## YInN2 in P4/mmm, +2% uniaxial strain along [110], other dimensions held
PW91 results
remark: doubtful
electronic density of states near the Fermi level (within about 0.2 eV): 0.039 states/eV per atom

## CuZnO2 in P2_1/m
rVV10 results
electronic density of states near the Fermi level (within about 0.2 eV): 0.226 states/eV per atom

## InB2AsSb2 in I-4m2
DFT-LDA results
electronic density of states near the Fermi level (within about 0.2 eV): 0.365 states/eV per atom

## tetragonal molybdenum dioxide
DFT (PBE) results
electronic density of states near the Fermi level (within about 0.2 eV): 0.290 states/eV per atom
spin polarization around the Fermi energy: 62.75 %
max. atomic spin moment m_s: 1.699 μB